DFT results

Task: estimate the HSE06+D3 result for C2H6Hg (space group P21/c).
Answer: ρ_calc 3.787 g/cc, avg. NN distance r_NN 1.204 Å, cell length a 7.443 Å, lattice parameter b 7.900 Å, cell angle beta (conventional cell) 118.5 degrees and average Hg-site bond length (2 nearest neighbors) 2.106 Å